Calculated properties

compound; system; theory; remark; oxygen 1s ionisation energy referred to the adsorbate-free surface's vacuum level after calibration against a single measured line [eV]; oxygen 1s core-electron binding energy shift (ΔCEBE) from the same level in the substrate [eV]
(101) face of alpha-cristobalite SiO₂ carrying 4.9 hydroxyls per square nanometre as single silanols; "surface O atom (bonded to H and Si, and to Hf of the adsorbate; level with the adsorbate-free surface's top heavy atom) beside the adsorbed product of the step O-Hf(C5H5)(NMe2)2* → O-Hf(C5H5)(NMeCH2)* + HNMe2 (earlier: HfCp(NMe2)3 binds at O-H and loses NMe2 as HNMe2), coverage 0.61 per nm²"; PBEsol ΔSCF on r²SCAN+rVV10 geometries; "its lab check passed, but had no case like this; the product may have lower forms"; 539.33; 1.39
hydroxylated α-Al2O3(0001), with 15.3 bridging OH per nm²; "O atom (bonded to C and Hf; one of 4 alike) of intact adsorbed Hf(OiPr)4, coverage 0.73 per nm²"; HSE06 ΔSCF on r²SCAN+rVV10 geometries; its lab check passed, but had no case like this; 535.57; 1.42